Simulation summary

At the DFT-r2SCAN level, Au substituting for Cu (AuCu) in FrCuF₃ [I4/mcm] (1/6 substitution) shows an optical reflectivity at a wavelength of 589 nm of 2.544 %, a refractive index at 589 nm of 1.010, an optical extinction coefficient at a wavelength of 589 nm of 0.325, a refractive index at 193 nm of 1.707 and an optical extinction coefficient at a wavelength of 193 nm of 0.129.